Simulation summary

## (1 0 0) InPS2Se2 surface (C2), 8.8 Å thin film
HSE06 hybrid DFT results
calculated direct band gap: 2.596 eV